First-principles data

| formula | symmetry | case | functional | remark | result |
|---|---|---|---|---|---|
| monoclinic Ga8P3As5 | P2, monoclinic | - | GGA-PBEsol | - | m_h* (harmonic average over directions) 0.129 m₀ |
| delafossite CuInO2 | R-3m | - | GGA-PBEsol | doubtful | m_h* (harmonic average over directions) 3.264 m₀ |
| Hf2N2S | P63/mmc | - | GGA-PBEsol | - | m_h* (harmonic average over directions) 0.423 m₀ |
| rhombohedral perovskite NbKO3 | - | +1% uniaxial strain along [11-20], other dimensions held | r²SCAN | doubtful | m_h* (harmonic average over directions) 1.652 m₀ |
| trigonal Mo2SeTe3 | P3m1, trigonal | +1.5% biaxial strain in the (0001) plane | DFT-LDA | - | m_h* (harmonic average over directions) 1.373 m₀ |
| monoclinic ZrGeO4 | P2_1/c, monoclinic | - | r²SCAN | - | m_h* (harmonic average over directions) 1.941 m₀ |
| hexagonal WO3 | P6/mmm, hexagonal | at 3 GPa | DFT-LDA | - | m_h* (harmonic average over directions) 1.839 m₀ |
| cubic KNaSbNbO6 | F-43m, cubic | - | mBJ | doubtful | m_h* (harmonic average over directions) 1.851 m₀ |
| tetragonal Ti2PbSrO6 | I-42m, tetragonal | -1% biaxial strain in the (001) plane | GGA-PBEsol | - | m_h* (harmonic average over directions) 0.952 m₀; E_strain 2.563 meV per atom; average in-plane stress (σ_xx + σ_yy)/2 (tensile > 0) -3.184 GPa |
| ScNO4 | I41/amd | - | GGA-PBEsol | - | m_h* (harmonic average over directions) 2.396 m₀; shear modulus (VRH average) 62.93 GPa; polycrystalline Young's modulus (Hill) 163.0 GPa; second-order elastic constant C11 191.1 GPa; second-order elastic constant C12 36.79 GPa |
| trigonal Al2Y3BN6 | P3m1, trigonal | on the lattice of In3Al2BN6 | r²SCAN | - | m_h* (harmonic average over directions) 1.317 m₀ |
| rhombohedral SnHfZn2O6 | R3, rhombohedral | +1.5% shear strain between [0001] and [11-20] | AM05 | doubtful | m_h* (harmonic average over directions) 4.849 m₀ |